Calculated properties

* amorphous InGaZnO4, O atom (bonded to 3 In and 1 Zn at 1.89 to 2.27 Å), defect-free, quenched sample 8: LAK on r2SCAN geometries (remark: such values missed their lab check; a learned potential made the glass) quadrupole coupling C_Q of ¹⁷O 2.03 MHz
* α-quartz SiO2 (P3221), interstitial O, in its lowest form at each charge: HSE06 (remark: not checked against measurements) relaxation volume (charge 0) 16.2 Å³, slope of the formation energy with tensile biaxial strain in the (001) plane (charge 0) -33 meV/%, slope of the formation energy with tensile strain under uniaxial stress along [100] (charge 0, minimum over orientations) -19 meV/%, slope of the formation energy with tensile strain under uniaxial stress along [100] (charge 0, maximum over orientations) -9 meV/%